Simulation summary

| formula | system | theory | remark | C 1s ΔBE (ref. C in gas-phase hfacH, bonded to O and 2 C, bonds to non-H atoms 1.31, 1.36 and 1.52 Å) [eV] |
|---|---|---|---|---|
| TMS-functionalized α-cristobalite SiO₂(101) with 2.4 O-TMS and 2.4 OH per nm² | C atom (in C5H2F6O2; bonded to O and 2 C, and to C of the surface) of reacted hexafluoroacetylacetone (enol) (turned into C6H5F6O2 (with CH3 from the slab, on Si)), coverage 0.61 per nm² | HSE06 ΔSCF on r2SCAN+rVV10 geometries | not checked against measurements; one of several forms of this termination; other products may be lower | -1.95 |